Compound; Space group; Functional; Remark; E_f [eV per atom]
VReS2Te2; Pm; PBE+D3(BJ); -; -0.42
Cd7S2Se5; Immm; DFT-PBE; -; -0.48
ZrZn3; Pm-3m; DFT-PBE; -; -0.26
Pt2NiZn; C2/m; PET-OMat-S (machine-learned potential); -; -0.28
ScGaP2; R-3m; DFT-PBEsol; -; -0.62
ordered AlP0.25As0.75; R3m; DFT-PBEsol; -; -0.46
MgCuSn2H6; Amm2; MACE-MPA-0 (machine-learned potential); -; 0.18
Pt2Ni2GeSi; P-6m2; DFT-PBE; -; -0.35
NbMnGe; P-62m; DFT-PBEsol; -; -0.39
AuSbW2O8; P2; DFT (LDA); -; -1.98
Ba2Hf2N3F3; P-4m2; PET-MAD-S 1.6 (machine-learned potential); -; -2.61
BaPbTi2O6; P4/mmm; DFT (LDA); -; -3.10
Ba2Ti2Se3Te3; P-6m2; MACE-MPA-0 (machine-learned potential); -; -1.29
PbSnO2Te; I4mm; DFT-PBE; -; -0.80
Ge2SiC; Cm; PET-OMAD-S (machine-learned potential); -; 0.45
Zn3S2Se; P3m1; DFT-PBEsol; -; -0.75
TiTaCo6; P4/mmm; DFT (LDA); -; -0.35
YVO3; Imma; DFT-PBE; doubtful: it includes the strain energy of another functional's geometry; -2.89
TiScO3; R3c; DFT-PBE; doubtful: it includes the strain energy of another functional's geometry; -3.14
ZrNiGe2; Immm; DFT-PBEsol; doubtful: it includes the strain energy of another functional's geometry; -0.34
Dy3Mn2Ga3; Cmcm; DFT-PBE; -; -0.39
MoCoSi4; P4/mmm; DFT-PBE; -; -0.28
Pb2ZrSnO6; I4/m; DFT (r2SCAN); doubtful: it includes the strain energy of another functional's geometry; -2.24
Nb3Mo5; C2/m; PET-MAD-S 1.6 (machine-learned potential); -; -0.04